formula; symmetry; functional; remark; magnetic moment [μB/atom]
NbP₂Se₇; F222; r2SCAN+rVV10; -; 0.00
TiOs₃ intermetallic; R3̄m; r2SCAN meta-GGA; -; 0.00
Mn₃Ti₃GeSi₂; Pnma; r2SCAN meta-GGA; -; 0.00
LaB6; Pm-3m; r2SCAN meta-GGA; -; 0.00
SrGePN₃; I4̄; r2SCAN meta-GGA; -; 0.00
Be₄As₂Te; P4₂/nmc; r2SCAN meta-GGA; -; 0.00
NbFeO₂F₄; P3̄; r2SCAN+U+rVV10; the magnetic order is undecided; 0.21
ZrTi2Mo18Se24; P-1; r2SCAN meta-GGA; -; 0.00
TiTaFe2; Fm-3m; r2SCAN meta-GGA; -; 0.26
SnSb₂Se₃S; Immm; r2SCAN+rVV10; -; 0.00
MgPtSn₂ intermetallic; P3̄m1; r2SCAN meta-GGA; -; 0.00
Sc₂Ta₃Ir₅ intermetallic; Pmma; r2SCAN meta-GGA; -; 0.00